Computed values

With rev-vdW-DF2, we obtain for solid Y(C5H4SiMe3)3 (C5H4SiMe3 has SMILES C[Si](C)(C)c1cc[cH-]c1) (molecular crystal, space group Pbca, 8 formula units per primitive cell) a mean bond length ⟨d(Y–C)⟩ of 2.690 angstrom, a shortest non-bonded C...H distance between molecules of 2.69 angstrom, a shortest H···H contact between neighboring molecules of 2.18 angstrom and a shortest C···C contact between neighboring molecules of 3.47 angstrom.